{"formula": "Ta3N5", "sg": "Cmcm", "case": "+1% biaxial strain in the (100) plane, other dimensions held", "xc": "DFT-PBEsol", "electron band mass [m_0]": 0.40}
{"formula": "HgZn4Te5", "sg": "R3m", "xc": "DFT (LDA)", "electron band mass [m_0]": 0.06}
{"formula": "monoclinic O3Sb2", "sg": "P21/m", "case": "at 8 GPa", "xc": "rev-vdW-DF2", "electron band mass [m_0]": 0.57}
{"formula": "monoclinic C8H10P2", "sg": "P21/c", "xc": "r²SCAN+D3(BJ)-ATM", "remark": "doubtful", "electron band mass [m_0]": 1.54}
{"formula": "CaSO", "sg": "Imm2", "xc": "AM05", "electron band mass [m_0]": 0.49}
{"formula": "monoclinic S4TaY", "sg": "P2/m", "xc": "r²SCAN+D3(BJ)+SOC", "remark": "doubtful", "electron band mass [m_0]": 0.43}
{"formula": "tetragonal MoN4Na2Si", "sg": "I-4", "case": "+3% biaxial strain in the (001) plane", "xc": "DFT-HSE06", "electron band mass [m_0]": 0.98}
{"formula": "C6H8B2O4", "sg": "P-1", "case": "+2.4% biaxial strain in the (010) plane", "xc": "mTASK", "electron band mass [m_0]": 2.00}
{"formula": "BaIn2O4", "sg": "I4/mmm", "xc": "TASK", "electron band mass [m_0]": 0.35}
{"formula": "monoclinic CoI3", "sg": "C2/m", "case": "-0.8% uniaxial strain along [010]", "xc": "r²SCAN+rVV10", "remark": "doubtful", "electron band mass [m_0]": 1.26}
{"formula": "triclinic C12H10Cl2HgN2O4", "sg": "P-1", "xc": "rVV10", "remark": "doubtful: the result may have an error that comes from the set-up or the analysis", "electron band mass [m_0]": 5.46}
{"formula": "monoclinic SeTe7W4", "sg": "Pm", "case": "+0.8% uniaxial strain along [100]", "xc": "DFT (LDA)", "electron band mass [m_0]": 0.62}
{"formula": "triclinic C18H10Cl2O2S2", "sg": "P-1", "case": "-2.4% uniaxial strain along [100]", "xc": "HISS", "remark": "doubtful", "electron band mass [m_0]": 5.69}
{"formula": "Rb2PdH6", "sg": "Fm-3m", "xc": "DFT-r2SCAN", "electron band mass [m_0]": 0.70}
{"formula": "monoclinic O2Te", "sg": "C2/c", "xc": "DFT (LDA)", "electron band mass [m_0]": 0.44}
{"formula": "monoclinic C10H2I2O2S2", "sg": "P21/c", "case": "at 3 GPa", "xc": "r²SCAN+D3(BJ)", "remark": "doubtful: two programs disagree under rVV10", "electron band mass [m_0]": 2.23}